First-principles data

DFT-LDA predicts that GaMn4Ge (Cmcm) (remark: doubtful: it includes the strain energy of another functional's geometry) has a ΔH_f of 0.25 eV/atom.
r²SCAN predicts that CoNi4Cu3 (P3m1) has a DOS near E_F (about ±0.2 eV) of 0.857 states/eV per atom, a spin polarisation near the Fermi level of -65.31 % and a largest atomic spin magnetic moment of 1.892 μ_B.
MACE-MPA-0 (machine-learned potential) predicts that Ni2Hf4AsP (P-1) has a ΔH_f of -0.89 eV/atom.
r²SCAN predicts that the (010) surface plane of PdNb3 (Cmmm) (film 6.6 angstroms in thickness) has a surface energy σ of 2.29 J m⁻².